Q: What does PBEsol give for LaTaGe (lanthanum tantalum germanide) in No. 129 (at the lattice parameters of LaZrGe)?
A: The ρph(300 K) in the ab plane is 52.19 uOhm cm, the e-ph resistivity at 300 K (I ∥ c) is 111.7 uOhm cm, the EPC constant λ is 0.310 and the mean free path of electrons at 300 K is 4.650 nm.

Q: What does HSE06 give for Pb3HgSe4 (lead mercury selenide) in No. 123?
A: The calculated band-gap energy is 0.0 eV.

Task: estimate the LDA result for AgInSe2 (silver indium selenide) in No. 166.
Answer: lowest optical phonon frequency at Γ (imaginary shown as negative) 66.15 cm-1

Q: What does HLE17 give for B3PAsSb in Cm?
A: The directional harmonic mean hole mass ⟨1/mh*⟩⁻¹ is 0.275 m₀.

Task: estimate the MS-PBEl result for Na3H2At in I4/mmm (+1% biaxial strain in the (001) plane).
Answer: calculated band-gap energy 3.8 eV

Task: estimate the r2SCAN result for ordered Sn0.125Si0.875 in No. 146 (remark: metallic, and in good metals electrons carry most of the heat; the lattice part leaves out scattering by electrons, so may be too high).
Answer: lowest optical phonon frequency at Γ (imaginary shown as negative) 109.8 cm-1, average lattice thermal conductivity at 300 K 14.72 W m-1 K-1, κL (⊥ c, 300 K) 13.51 W m-1 K-1, lattice thermal conductivity in the c direction at 300 K 17.14 W m-1 K-1 and isotopically pure lattice thermal conductivity κ_pure at 300 K, averaged over x, y and z 15.41 W m-1 K-1

Q: What does PET-OMAD-S (machine-learned potential) give for In3GaAs4 in P-4m2 (+1.5% biaxial strain in the (110) plane)?
A: The lowest optical phonon frequency at Γ (imaginary shown as negative) is 45.76 cm-1.

Q: What does PBEsol give for CdGaAsS in R3m?
A: The C13 is 39.97 GPa, the C33 is 127.6 GPa, the C44 is 24.62 GPa, the ν_VRH is 0.306, the longitudinal sound velocity vl (polycrystalline) is 4.535 km/s and the aggregate shear-wave velocity VS is 2.398 km/s.

Q: What does MACE-MPA-0 (machine-learned potential) give for intermetallic AgCuIn4 in No. 123?
A: The C44 is 16.98 GPa, the ν_VRH is 0.350, the longitudinal sound velocity vl (polycrystalline) is 3.096 km/s, the aggregate shear-wave velocity VS is 1.486 km/s and the Debye temperature from elastic constants is 173.5 K.

Task: estimate the LDA result for MgBr2 (magnesium bromide) in No. 122 (at the lattice parameters of MgCl2).
Answer: calculated direct band gap 3.755 eV
In the lab, unstrained MgBr2 (P-3m1) shows a band gap of 8.2 eV.

Q: What does PBEsol give for ordered Ba0.5Ca0.5F2 in No. 141 (remark: doubtful)?
A: The directional harmonic mean hole mass ⟨1/mh*⟩⁻¹ is 3.064 m₀.

Task: estimate the SevenNet-0 (machine-learned potential) result for intermetallic SrCaCuAl in No. 8.
Answer: atomic volume 32 A^3/atom